Simulation summary

oxygen vacancy near the interface between amorphous Al$_2$O$_3$ and ZnO(11$\bar{2}$0), 2.4 Å from interface 2 on the ZnO side, site with 4 Zn neighbors | HISS (remark: one site in one model; not converged with the cell's size; the same calculation in HSE06 missed its lab check) | +2/0 trap level above the ZnO valence band edge: 2.61 eV